Calculated properties

With HSE12s, we obtain for CuGa5Pd6(001) surface (P2/m) (18.4 Å slab) a computed band gap of 0.0 eV.
With HSE06, we obtain for CHf2Ni(110) surface (Cmcm) (9.8 Å slab) a computed band gap of 0.0 eV.
With HSE03+SOC, we obtain for BaPdGe2 (R-3m) a computed band gap of 0.0 eV.
With optB88-vdW, we obtain for Pd2Ta(001) surface (I4/mmm) (16.7 Å slab) a computed band gap of 0.0 eV.
Calculations on the (001) surface of Ti2NbGe6 (C222) (13.5 Å film) with r2SCAN yield a computed band gap of 0.0 eV.
With HISS, we obtain for Cl2O2Os (I4/mmm) a computed band gap of 0.0 eV.
Calculations on Al3CoNi2Zr3(10-10) surface (P-62m) (5.9 Å slab) with HSE06 yield a computed band gap of 0.0 eV.
With PBEsol+D3, we obtain for BiLaO2Se(010) surface (P21/m) (6.1 Å slab) a computed band gap of 2.1 eV.
Calculations on AgLiO4S(100) surface (I-4) (10.1 Å slab) with HSE06 yield a computed band gap of 4.7 eV.
Calculations on AlAs3In2(10-10) surface (P-3m1) (13.6 Å slab) with r2SCAN yield a computed band gap of 0.0 eV.
With r2SCAN, we obtain for CuPt-ordered InP0.5As0.5(11-20) surface (R3m) (4.2 Å slab) a computed band gap of 2.0 eV.
Calculations on BrCdCl3Na2 (Amm2) with HSE06 yield a computed band gap of 4.5 eV.